Simulation summary

monoclinic TiGeSiO6 [P2], under biaxial strain of -3% in the (001) plane, other dimensions fixed / r²SCAN / average in-plane stress (σxx + σyy)/2 (tensile > 0) -7.401 GPa
monoclinic ordered Sn0.5Ge0.5Se0.25S0.25Te0.5 [Pm], +1.5% equibiaxial strain in (001) / r²SCAN+rVV10 / average in-plane stress (σxx + σyy)/2 (tensile > 0) 0.611 GPa
tetragonal Pt2ZnAg [P4/mmm], -3% equibiaxial strain in (001) / GGA-PBEsol / average in-plane stress (σxx + σyy)/2 (tensile > 0) -6.578 GPa
tetragonal SrHfO3, under biaxial strain of -2.4% in the (001) plane, other dimensions fixed / GGA-PBE / average in-plane stress (σxx + σyy)/2 (tensile > 0) -9.156 GPa
trigonal ordered Mg0.5Cd0.5 [P3m1], +1.5% equibiaxial strain in (0001) / GGA-PBE / average in-plane stress (σxx + σyy)/2 (tensile > 0) 0.977 GPa
Pb2NbTiO6 [P4/mmm], +3.6% biaxial strain in the (110) plane / LDA / average in-plane stress (σxx + σyy)/2 (tensile > 0) 9.921 GPa
tetragonal Fe3Co2 [I4/mmm], +2.25% equibiaxial strain in (001) / GGA-PBEsol / average in-plane stress (σxx + σyy)/2 (tensile > 0) 6.326 GPa
trigonal Sn5SiGe6 [P3m1], under biaxial strain of +3% in the (11-20) plane, other dimensions fixed / GGA-PBEsol / average in-plane stress (σxx + σyy)/2 (tensile > 0) 3.513 GPa
ScGeSbTe4 [I-4m2], +1.5% biaxial strain in the (001) plane, other dimensions held / GGA-PBE / average in-plane stress (σxx + σyy)/2 (tensile > 0) 1.817 GPa
orthorhombic Ca3In2As4 [Pnnm], +1.5% equibiaxial strain in (010) / GGA-PBEsol / average in-plane stress (σxx + σyy)/2 (tensile > 0) 1.448 GPa
tetragonal MoPd2NiGe2 [P-4m2], -1.6% equibiaxial strain in (100) / GGA-PBEsol / average in-plane stress (σxx + σyy)/2 (tensile > 0) -1.767 GPa
orthorhombic HfMoSi [Pnma], +3% equibiaxial strain in (001) / GGA-PBEsol / average in-plane stress (σxx + σyy)/2 (tensile > 0) 10.38 GPa
hexagonal ordered W0.5Mo0.5Te2 [P-6m2], -1.5% equibiaxial strain in (0001) / rev-vdW-DF2 / average in-plane stress (σxx + σyy)/2 (tensile > 0) -2.413 GPa
orthorhombic Mo3VS2Te6 [Pmm2], -3% equibiaxial strain in (010) / rev-vdW-DF2 / average in-plane stress (σxx + σyy)/2 (tensile > 0) -4.680 GPa
hexagonal SiO2 [P6222], -2% equibiaxial strain in (11-20) / r²SCAN / average in-plane stress (σxx + σyy)/2 (tensile > 0) -4.409 GPa
monoclinic CdZn5O6 [Cm], -3% equibiaxial strain in (010) / GGA-PBE / average in-plane stress (σxx + σyy)/2 (tensile > 0) -4.524 GPa